{"compound": "N2H4(a) → NH2NH(a) + H(a) on the Mo(110) surface with a preadsorbed fluorine density of 10.7 atoms/nm²", "system": "cell cross-section 1.12 nm^2", "method": "harmonic transition-state theory on optB88-vdW//rev-vdW-DF2", "remark": "the same calculation in rev-vdW-DF2 missed its lab check on clean surfaces' barriers; the layer has a lower arrangement that the search missed; the layer rearranges into a higher form than its reference, and a lower one may exist; any barrier to entering the layer is left out", "log10 of the reaction probability per collision from the gas (300 °C, if the layer doesn't block it)": 0.0}
{"compound": "reaction Ti(CH3)2Cp2* → Ti(CH3)Cp2* + CH3* on Si-terminated C54-TiSi2(111) precovered with 8.8 Si per nm²", "system": "cell cross-section 1.82 nm^2", "method": "harmonic transition-state theory on optB88-vdW//rev-vdW-DF2", "remark": "the same calculation in rev-vdW-DF2 missed its lab check on clean surfaces' barriers; the search may have missed a lower arrangement of the layer; may be too fast, as any rise to the separated fragments isn't counted", "log10 of the reaction probability per collision from the gas (300 °C)": 0.0}
{"compound": "the reaction Rh(C2H4)2(Cp)* → Rh(cyclo[CCHCHCHCH])(C2H4)2* + H* on Rh(211) precovered with 15.7 H per nm²", "system": "1.78 nm² cell", "method": "harmonic transition-state theory on rev-vdW-DF2", "remark": "this method missed its lab check on clean surfaces' barriers; any barrier to entering the layer is left out; may be too fast, as any rise to the separated fragments isn't counted", "log10 of the reaction probability per collision from the gas (300 °C, if the layer doesn't block it)": -1.0}
{"compound": "reaction Ru(CH2CHCHCH2)(PhEt)* → Ru(cyclo[C(CHCH3)CHCHCHCHCH])(CH2CHCHCH2)* + H* on Ru(0001) precovered with 1.3 PhEt per nm²", "system": "1.59 nm² cell, PhEt: ethylbenzene", "method": "harmonic transition-state theory on RPBE//rev-vdW-DF2", "remark": "may be too fast, as any rise to the separated fragments isn't counted", "log10 of the reaction probability per collision from the gas (300 °C, if the layer doesn't block it)": -16.9}
{"compound": "reaction Cu(acac)2* → Cu(acac)* + acac* on Al-terminated θ-CuAl2(001)", "system": "acac: acetylacetonate", "method": "harmonic transition-state theory on r2SCAN+rVV10//rev-vdW-DF2", "remark": "the same calculation in rev-vdW-DF2 missed its lab check on barriers; the saddle has no imaginary mode on a rigid slab; the surface itself rearranges; it probably has a faster way to split", "log10 of the reaction probability per collision from the gas (300 °C)": 0.0}
{"compound": "AlH2(Me-amd)* decomposition to AlH2* and Me-amd* on Ir(111)", "system": "Me-amd: N,N'-dimethylacetamidinate", "method": "harmonic transition-state theory on optB88-vdW//rev-vdW-DF2", "remark": "the same calculation in rev-vdW-DF2 missed its lab check on barriers", "log10 of the reaction probability per collision from the gas (300 °C)": 0.0}
{"compound": "reaction Cu(hfac)(vtms)* → Cu(vtms)* + hfac* on Cu(111)", "system": "hfac: hexafluoroacetylacetonate, vtms: vinyltrimethylsilane, SiC5H12", "method": "harmonic transition-state theory on RPBE//rev-vdW-DF2", "log10 of the reaction probability per collision from the gas (300 °C)": -12.3}
{"compound": "the reaction HCl* → Cl* + H* on Si-terminated tetragonal MoSi2(112) precovered with 9.7 N per nm²", "system": "1.24 nm² cell", "method": "harmonic transition-state theory on rev-vdW-DF2", "remark": "this method missed its lab check on clean surfaces' barriers; the layer has a lower arrangement that the search missed; the barrier may be too high, as the path starts above the reactants' lowest state; the surface itself rearranges; may include a further rebuilding of the surface", "log10 of the reaction probability per collision from the gas (300 °C, if the layer doesn't block it)": -2.9}